DFT results

## Cl1 H2 La1, neutral missing H atom (v_H) (6-fold site) in a sheet, calculated in a cell of 72 atoms
r2SCAN+D3(BJ) results
ionization potential: 4.89 eV

## RhCu3 (space group I4/mmm), (100) surface, 3.7 Å film
vdW-DF3-opt1 results
density of states N(E) averaged over approximately E_F ± 0.2 eV: 0.857 states/eV per atom

## orthorhombic Ba1 Hg2 (space group Imma, #74), Au substituting for Hg (Au_Hg), sublattice concentration 1/16
MS1 results
remark: doubtful: it includes the strain energy of another functional's geometry
substitutional energy: -0.25 eV

## rhombohedral Co6 Nb2 Ta5 (space group R-3m, #166), (10-11) surface plane, 12.6 Å slab
r2SCAN+rVV10 results
WF: 4.33 eV

## Cs2HgSnTe4 (space group I-42m)
r²SCAN results
lattice constant a: 9.238 angstrom
lattice constant c: 7.625 angstrom

## TlSe-type InGaSe2 (space group I4/mcm), neutral Ga-on-Se antisite, 32-atom cell, from the pure elements
HSE06 results
remark: doubtful: it includes the strain energy of another functional's geometry
defect formation enthalpy ΔH_f: 2.78 eV

## triclinic Al2 Cu2 S1 Se2 Te1 (space group P1, #1)
PET-OMat-S (machine-learned potential) results
G_VRH: 27.42 GPa
Hill Young's modulus E_H: 71.79 GPa
highest zone-center phonon frequency of the computed cell: 379.2 1/cm
ΔH_mix relative to CuAlSeTe (Cc) and CuAlSeS (Cc): 16.60 meV per atom
ν (Hill average): 0.309
polycrystalline longitudinal sound velocity: 4.650 km/s

## tetragonal C6 Ti5 Zr1 (space group P4/mmm, #123), B substituting for C (B_C) (site 3 of 4), sublattice concentration 1/24
r²SCAN results
lattice constant a: 3.126 angstrom
lattice constant c: 13.18 angstrom
mean dopant-site bond length (CN = 6): 2.269 angstrom
relative change in volume per atom: 0.447 %

## tetragonal Al8 Mn4 Sc1 (space group I4/mmm, #139), neutral missing Al atom (v_Al) (14-fold site), 26-atom host supercell, chemical potentials taken from the elemental phases
HSE06 results
remark: doubtful: it includes the strain energy of another functional's geometry
defect formation enthalpy ΔH_f: -4.70 eV

## hexagonal In1 Pd3 (space group P6_3/mmc, #194), (0001) surface plane, 11.3 Å slab
r²SCAN results
surface energy σ: 1.30 J m-2

## monoclinic Hf2 Pt1 S1 Se4 Te1 (space group Cm, #8)
rev-vdW-DF2 results
remark: doubtful: the cell and its end members may not have kept one structure
ΔH_mix relative to Hf2PtSe4Te2 (Cm) and Hf2PtSe4S2 (Cm): -21.55 meV per atom

## tetragonal Al1 Ni4 (space group I4/m, #87)
PBEsol+DMFT results
highest long-lived on-site d-electron moment in the paramagnetic (PM) phase: 0.152 μ_B
maximum equal-time d-shell moment: 1.002 μ_B
mass enhancement m*/m: 1.683